DFT results

With r2SCAN meta-GGA, we obtain for an O-for-N substitution in h-BN (P63/mmc) (at the measured lattice, charge +1, atom: B with 2 N at 1.41 Å and 1 O at 1.49 Å, 1.5 Å from the defect) a Bader charge of B (ground state) of 2.25 e and a change in the Bader charge of B (from the perfect crystal) of 0.03 e.
Calculations on a B atom (in BCl2; bonded to 2 Cl, and to C of the surface) of reacted BCl3 (split into CH3BCl2 (with CH3 from the slab, with no bond to the surface) and Cl (on Si)) on α-cristobalite SiO2(101) with 2.4 OSiMe3 and 2.4 OH per nm² (coverage 0.61 per nm²) with r²SCAN on r²SCAN+rVV10 geometries (remark: one of several forms of this termination; other products may be lower; less sure, as electrons probably drifted into a level that the hole pulls down) yield a Bader charge of B (with the core hole, counting its charge) of 0.45 e and an adsorbate's gain of Bader electrons with the core hole (which overstates the charge transfer) of 1.09.